{"compound": "2H-MoSe2", "system": "Gd_Mo center", "method": "r2SCAN+rVV10 with HSE06 band edges", "remark": "a charge may not be stable; this method missed its lab check", "lowest stable charge [e]": -3}
{"compound": "ordered In0.25Al0.75As", "space_group": "P-43m, cubic", "system": "Pd_In center, atomically ordered alloy", "method": "HSE06 hybrid DFT", "remark": "a charge may not be stable", "lowest stable charge [e]": -3}